Simulation summary

MgCd2Hg2Se5 (No. 119) / PBEsol / C44: 21.99 GPa / Voigt-Reuss-Hill Poisson ratio ν_VRH: 0.368 / longitudinal wave velocity of the polycrystalline aggregate: 3.379 km s⁻¹ / shear sound speed (polycrystalline): 1.545 km s⁻¹ / θ_D from elastic constants: 170.5 K
ZrTaCoSi2 (No. 119) / PET-OMat-S (machine-learned potential) / C44: 41.21 GPa / Voigt-Reuss-Hill Poisson ratio ν_VRH: 0.351 / longitudinal wave velocity of the polycrystalline aggregate: 5.388 km s⁻¹ / shear sound speed (polycrystalline): 2.581 km s⁻¹ / θ_D from elastic constants: 344.4 K
MgAg2GeO4 (I-4) / r2SCAN (remark: doubtful: the cell is unstable against strain in DFT) / C44: 7.81 GPa / Voigt-Reuss-Hill Poisson ratio ν_VRH: 0.447 / longitudinal wave velocity of the polycrystalline aggregate: 4.579 km s⁻¹ / shear sound speed (polycrystalline): 1.422 km s⁻¹ / θ_D from elastic constants: 201.4 K
K3In2Br5 (No. 139) / PET-OMat-S (machine-learned potential) / C44: 4.43 GPa / Voigt-Reuss-Hill Poisson ratio ν_VRH: 0.299 / longitudinal wave velocity of the polycrystalline aggregate: 2.717 km s⁻¹ / shear sound speed (polycrystalline): 1.456 km s⁻¹ / θ_D from elastic constants: 144.5 K
Sr6AlSb2 (P-62m) / PET-OMat-S (machine-learned potential) / C44: 21.10 GPa / Voigt-Reuss-Hill Poisson ratio ν_VRH: 0.248 / longitudinal wave velocity of the polycrystalline aggregate: 3.570 km s⁻¹ / shear sound speed (polycrystalline): 2.067 km s⁻¹ / θ_D from elastic constants: 202.9 K
Ta4Ir5 (No. 139) / MACE-MPA-0 (machine-learned potential) / C44: 126.7 GPa / Voigt-Reuss-Hill Poisson ratio ν_VRH: 0.341 / longitudinal wave velocity of the polycrystalline aggregate: 4.389 km s⁻¹ / shear sound speed (polycrystalline): 2.155 km s⁻¹ / θ_D from elastic constants: 287.4 K
Y2Zn2Al (No. 127) / PET-OMat-S (machine-learned potential) / C44: 45.07 GPa / max. Γ phonon freq. (computed cell): 217.2 1/cm / Voigt-Reuss-Hill Poisson ratio ν_VRH: 0.303 / longitudinal wave velocity of the polycrystalline aggregate: 4.510 km s⁻¹ / shear sound speed (polycrystalline): 2.399 km s⁻¹ / θ_D from elastic constants: 285.7 K
Cs2PdH4 (No. 139) / PBEsol / C44: 5.62 GPa / Voigt-Reuss-Hill Poisson ratio ν_VRH: 0.323 / longitudinal wave velocity of the polycrystalline aggregate: 2.263 km s⁻¹ / shear sound speed (polycrystalline): 1.157 km s⁻¹ / θ_D from elastic constants: 134.5 K
Al4PAsSb2 (No. 156) / PET-OMAD-S+D3(BJ) (machine-learned potential) / C44: 26.51 GPa / Voigt-Reuss-Hill Poisson ratio ν_VRH: 0.305 / calculated Vickers hardness (empirical relation): 4.363 GPa / longitudinal wave velocity of the polycrystalline aggregate: 5.151 km s⁻¹ / shear sound speed (polycrystalline): 2.726 km s⁻¹ / θ_D from elastic constants: 312.7 K
half-Heusler TiRhSb (F-43m) / PBEsol / C44: 64.97 GPa / Voigt-Reuss-Hill Poisson ratio ν_VRH: 0.330 / longitudinal wave velocity of the polycrystalline aggregate: 5.415 km s⁻¹ / shear sound speed (polycrystalline): 2.730 km s⁻¹ / θ_D from elastic constants: 343.9 K
IrCo9 (P-6m2) / SevenNet-0 (machine-learned potential) / C44: 62.82 GPa / Voigt-Reuss-Hill Poisson ratio ν_VRH: 0.340
CoNi4 (No. 166) / MEAM (force field) / C44: 81.18 GPa / Voigt-Reuss-Hill Poisson ratio ν_VRH: 0.299 / longitudinal wave velocity of the polycrystalline aggregate: 6.037 km s⁻¹ / shear sound speed (polycrystalline): 3.232 km s⁻¹ / θ_D from elastic constants: 483.9 K
Ti2VC (No. 194) / PET-OMat-S (machine-learned potential) / C44: 33.50 GPa / Voigt-Reuss-Hill Poisson ratio ν_VRH: 0.311 / longitudinal wave velocity of the polycrystalline aggregate: 6.712 km s⁻¹ / shear sound speed (polycrystalline): 3.514 km s⁻¹ / θ_D from elastic constants: 492.8 K
Sc3Hf3MnTe2 (P-62m) / MACE-MPA-0 (machine-learned potential) / C44: 45.26 GPa / Voigt-Reuss-Hill Poisson ratio ν_VRH: 0.276 / longitudinal wave velocity of the polycrystalline aggregate: 3.646 km s⁻¹ / shear sound speed (polycrystalline): 2.029 km s⁻¹ / θ_D from elastic constants: 241.1 K
Zr2WGe2 (No. 127) / PET-OMAD-S (machine-learned potential) / C44: 109.0 GPa / Voigt-Reuss-Hill Poisson ratio ν_VRH: 0.259 / longitudinal wave velocity of the polycrystalline aggregate: 5.372 km s⁻¹ / shear sound speed (polycrystalline): 3.065 km s⁻¹ / θ_D from elastic constants: 392.0 K
ScZn2Ga2 (No. 139) / MACE-MPA-0 (machine-learned potential) / C44: 40.37 GPa / Voigt-Reuss-Hill Poisson ratio ν_VRH: 0.296 / longitudinal wave velocity of the polycrystalline aggregate: 4.552 km s⁻¹ / shear sound speed (polycrystalline): 2.451 km s⁻¹ / θ_D from elastic constants: 314.2 K
Ni2AuSn2Sb2 (No. 166) / SevenNet-0 (machine-learned potential) / C44: 15.36 GPa / Voigt-Reuss-Hill Poisson ratio ν_VRH: 0.417 / longitudinal wave velocity of the polycrystalline aggregate: 3.337 km s⁻¹ / shear sound speed (polycrystalline): 1.259 km s⁻¹ / θ_D from elastic constants: 155.0 K
TiNb4Mo5 (No. 123) / PET-OMAD-S (machine-learned potential) / C44: 29.25 GPa / Voigt-Reuss-Hill Poisson ratio ν_VRH: 0.391 / longitudinal wave velocity of the polycrystalline aggregate: 5.207 km s⁻¹ / shear sound speed (polycrystalline): 2.201 km s⁻¹ / θ_D from elastic constants: 293.4 K
W4Mo3C7 (No. 187) / PET-MAD-S 1.6 (machine-learned potential) / C44: 184.4 GPa / Voigt-Reuss-Hill Poisson ratio ν_VRH: 0.233
TaNb2Mo5 (No. 139) / PET-MAD-S 1.6 (machine-learned potential) / C44: 61.39 GPa / Voigt-Reuss-Hill Poisson ratio ν_VRH: 0.303 / longitudinal wave velocity of the polycrystalline aggregate: 4.980 km s⁻¹ / shear sound speed (polycrystalline): 2.645 km s⁻¹ / θ_D from elastic constants: 345.6 K
TiV2Ir (No. 216) / PBEsol / C44: 74.22 GPa / Voigt-Reuss-Hill Poisson ratio ν_VRH: 0.331 / longitudinal wave velocity of the polycrystalline aggregate: 5.790 km s⁻¹ / shear sound speed (polycrystalline): 2.913 km s⁻¹ / θ_D from elastic constants: 407.2 K
Zr3Co2PdAl3 (No. 189) / MACE-MPA-0 (machine-learned potential) / C44: 76.48 GPa / Voigt-Reuss-Hill Poisson ratio ν_VRH: 0.344 / longitudinal wave velocity of the polycrystalline aggregate: 5.569 km s⁻¹ / shear sound speed (polycrystalline): 2.716 km s⁻¹ / θ_D from elastic constants: 357.3 K
BaNi2Ga2 (I4/mmm) / PET-OMat-S (machine-learned potential) / C44: 32.32 GPa / Voigt-Reuss-Hill Poisson ratio ν_VRH: 0.321 / longitudinal wave velocity of the polycrystalline aggregate: 3.267 km s⁻¹ / shear sound speed (polycrystalline): 1.676 km s⁻¹ / θ_D from elastic constants: 207.1 K
Zr2NbCN2 (P-3m1) / PET-OMat-S (machine-learned potential) / C44: 176.2 GPa / Voigt-Reuss-Hill Poisson ratio ν_VRH: 0.248 / longitudinal wave velocity of the polycrystalline aggregate: 7.845 km s⁻¹ / shear sound speed (polycrystalline): 4.538 km s⁻¹ / θ_D from elastic constants: 654.5 K
Ba2AgO4 (No. 139) / SevenNet-l3i5 (machine-learned potential) / C44: 30.12 GPa / Voigt-Reuss-Hill Poisson ratio ν_VRH: 0.295 / longitudinal wave velocity of the polycrystalline aggregate: 4.455 km s⁻¹ / shear sound speed (polycrystalline): 2.400 km s⁻¹ / θ_D from elastic constants: 309.9 K
Hf4TeSe3H4I4 (No. 160) / rVV10 / C44: 8.82 GPa / max. Γ phonon freq. (computed cell): 1067 1/cm / energy of mixing ΔE_mix (reference states: HfTeHI and HfSeHI, both in space group R3m): 2.480 meV per atom / Voigt-Reuss-Hill Poisson ratio ν_VRH: 0.267
Cd2Hg2STe3 (No. 160) / Stillinger-Weber (force field) / C44: 17.14 GPa / Voigt-Reuss-Hill Poisson ratio ν_VRH: 0.322 / longitudinal wave velocity of the polycrystalline aggregate: 3.252 km s⁻¹ / shear sound speed (polycrystalline): 1.667 km s⁻¹ / θ_D from elastic constants: 176.2 K
TiSiO4 (P-421m) / rigid-ion Morse (force field) / C44: 127.5 GPa / Voigt-Reuss-Hill Poisson ratio ν_VRH: 0.274 / longitudinal wave velocity of the polycrystalline aggregate: 10.35 km s⁻¹ / shear sound speed (polycrystalline): 5.775 km s⁻¹ / θ_D from elastic constants: 907.5 K
Co6Ni7Cu (No. 156) / PET-OMat-S (machine-learned potential) / C44: 67.89 GPa / Voigt-Reuss-Hill Poisson ratio ν_VRH: 0.294
Ga3Al2P4Sb (No. 160) / PBEsol / C44: 37.07 GPa / Voigt-Reuss-Hill Poisson ratio ν_VRH: 0.270 / calculated Vickers hardness (empirical relation): 6.089 GPa / longitudinal wave velocity of the polycrystalline aggregate: 5.746 km s⁻¹ / shear sound speed (polycrystalline): 3.225 km s⁻¹ / θ_D from elastic constants: 382.6 K
Sc2RuZn2 (I4/mmm) / PBEsol / C44: 65.56 GPa / Voigt-Reuss-Hill Poisson ratio ν_VRH: 0.272 / longitudinal wave velocity of the polycrystalline aggregate: 5.291 km s⁻¹ / shear sound speed (polycrystalline): 2.961 km s⁻¹ / θ_D from elastic constants: 385.2 K
Ti3VCN3 (R3m) / PET-OMAD-S (machine-learned potential) / C44: 186.9 GPa / Voigt-Reuss-Hill Poisson ratio ν_VRH: 0.253 / longitudinal wave velocity of the polycrystalline aggregate: 9.395 km s⁻¹ / shear sound speed (polycrystalline): 5.402 km s⁻¹ / θ_D from elastic constants: 853.0 K